Calculated properties

At the HSE06 level, the V_Si–F_i complex in silicon (q = -1, S = 1, approx. C3v) shows a N↑ − N↓ summed over all F atoms of 0.07 electrons and a N↑ − N↓ summed over all Si atoms of 1.94 electrons. At the PBEsol on HSE06 geometries level, the F_O–N_O complex in bixbyite indium oxide (Ia-3, cubic) (charge state +1, total spin 1/2, approximate point group C1) shows a N↑ − N↓ summed over all F atoms of 0.01 electrons, a N↑ − N↓ summed over all In atoms of 0.00 electrons, a N↑ − N↓ summed over all N atoms of 0.76 electrons and a N↑ − N↓ summed over all O atoms of 0.22 electrons.